Calculated properties

Q: What does WC give for intermetallic Hf₆PtAl₂ (P6̄2m)?
A: The density of states within about 0.2 eV of the Fermi level is 0.880 states/eV per atom.

Q: What does r²SCAN+rVV10 give for intermetallic NiCuAl₄ (C2/m)?
A: The energy of formation is -0.2 eV per atom.